Simulation summary

At the r2SCAN meta-GGA level, a (211)-oriented surface of fcc iridium shows a surface energy of 3.01 J/m².
At the r2SCAN+rVV10 level, a (310)-oriented surface of thulium phosphate (TmPO4) (I4_1/amd) shows a surface energy of 1.22 J/m².
According to r2SCAN+rVV10, a (110)-oriented surface of silver tantalum telluride (Ag3TaTe4) (P-43m) has a surface energy of 0.51 J/m².
According to r2SCAN+rVV10, a (310)-oriented surface of Al2SeS2 (I4_1md) has a surface energy of 0.64 J/m².
According to r2SCAN meta-GGA, a (112)-oriented surface of famatinite (Cu3SbS4) has a surface energy of 0.33 J/m².
According to r2SCAN+rVV10, a (101)-oriented surface of rubidium hafnium sulfide (Rb4HfS4) (I-42m) has a surface energy of 0.14 J/m².
According to r2SCAN meta-GGA, a (041)-oriented surface of zirconium copper germanide (Zr2CuGe4) (Cmcm) has a surface energy of 1.45 J/m².
According to r2SCAN meta-GGA, a (310)-oriented surface of ordered Hf0.5Zr2.5Si2 (P4/m) has a surface energy of 2.17 J/m².
According to r2SCAN meta-GGA, a (100)-oriented surface of mercury thallium telluride (HgTl5Te2) (I4/mcm) has a surface energy of 0.23 J/m².
At the r2SCAN meta-GGA level, a (104)-oriented surface of Gd2Cu2As3O (P4/nmm) shows a surface energy of 0.84 J/m².
At the r2SCAN meta-GGA level, a (11-20)-oriented surface of 27R-silicon carbide shows a surface energy of 3.06 J/m². Experimentally, SiC (phase not stated) has a mean surface energy of 2.8 J/m² (ceramic).
According to r2SCAN meta-GGA, a (110)-oriented surface of yttrium indium oxide (Y3InO6) (Cmc2_1) has a surface energy of 1.05 J/m².
At the r2SCAN+rVV10 level, a (111)-oriented surface of ordered Cd0.5Zn0.5Sb (P2_12_12_1) shows a surface energy of 0.52 J/m².
At the r2SCAN meta-GGA level, a (01-11)-oriented surface of Sr2Cd15Sn2 intermetallic (R-3m) shows a surface energy of 0.59 J/m².
At the r2SCAN+rVV10 level, a (101)-oriented surface of Sn3Se3S (P2_1/m) shows a surface energy of 0.25 J/m².
According to DFT (PBEsol), the (21-30) surface of Cu2HfGa (P63/mmc) has a surface energy of 2.08 J/m².
At the r2SCAN meta-GGA level, a (100)-oriented surface of lithium indium aluminum telluride (Li2InAlTe4) (I-4) shows a surface energy of 0.46 J/m².
According to DFT (PBEsol), a (100)-oriented surface of Y2MgGa2 intermetallic (P4/mbm) has a surface energy of 1.36 J/m².
According to r2SCAN meta-GGA, a (0001)-oriented surface of WRu3 intermetallic (P6_3/mmc) has a surface energy of 2.58 J/m².
At the r2SCAN meta-GGA level, a (11-21)-oriented surface of Ba3CaGa3 intermetallic (P6_3/mmc) (remark: perhaps lowered by a distortion) shows a surface energy of 0.59 J/m².
At the r2SCAN meta-GGA level, the (001) surface of NaLaScSbO6 (Pc) shows a surface energy of 1.24 J/m².
At the r2SCAN meta-GGA level, the (331) surface of Pd (Fm-3m) shows a surface energy of 1.76 J/m². Experiment gives Pd (fcc, Fm-3m) a mean surface energy of 2.1 J/m².
At the r2SCAN meta-GGA level, a (011)-oriented surface of Sr2CaSi2N2 (P2_1/m) shows a surface energy of 0.85 J/m².
At the r2SCAN meta-GGA level, a (010)-oriented surface of In8SiO14 (Pmc2_1) shows a surface energy of 0.84 J/m².